Simulation summary

crystal	space group	theory	volume [Å3/atom]
InGa₂AlAs₄	Amm2	PBEsol	24.0